When LaCo<sub>2</sub>Zn<sub>3</sub> [Pmma, no. 51] is calculated with r²SCAN, the ΔE<sub>f</sub> is -0.12 eV atom⁻¹.